First-principles data

[HLE16] Rb2TeO2F4 (space group I4/m): long-wavelength index of refraction (isotropic average) = 1.363, ne − no = 0.047
[PBEsol] CdMgSeTe (space group P3m1) (remark: doubtful): long-wavelength index of refraction (isotropic average) = 2.583